Simulation summary

## CaMg2 on 6H-SiC(0001)
r²SCAN results
specific interface energy γ_i: 1.19 J/m2